First-principles data

HSE06 hybrid DFT gives Ga on In's site next to N on O's site in bixbyite In2O3 (space group Ia-3) (charge 0, spin 1/2, on the In site with 6 O at a mean 2.19 Å, about C1 symmetry, nucleus: In with 5 O at 2.10 to 2.22 Å and 1 N at 2.49 Å, 2.49 Å from the atom with the most spin) a quadrupole coupling eQVzz/h of ¹¹⁵In of -129 MHz, a field-gradient asymmetry η of 0.59, a net spin on the atom (in its Voronoi cell) of 0.013 electrons, a net s spin on the atom (in its PAW sphere) of -0.007 electrons, a net p spin on the atom (in its PAW sphere) of 0.003 electrons and a net d spin on the atom (in its PAW sphere) of 0.012 electrons.